DFT results

We ran r²SCAN on fluorine in an interstitial position in Mo2C (molybdenum carbide) (#60) (alternative low-energy configuration, F coordinated to 6 Mo and 5 C, 1.87 Å from the closest Mo site of the defect-free lattice) and found that its minimum F-Mo distance is 2.21 Å and its minimum F-C distance is 2.44 Å.